Simulation summary

crystal  symmetry  case  theory  mean radial shift ⟨Δr⟩ of the defect's first neighbours (negative if inward) [Å]  largest displacement of a host atom [Å]
Ta2Si  I4/mcm  neutral missing Si atom (V_Si), 24 atoms/cell  GGA-PBEsol  -0.065  0.073
Sc4MgZnS8  F-43m  neutral Zn-on-Sc antisite (Zn_Sc), 28 atoms/cell  GGA-PBEsol  -0.030  0.043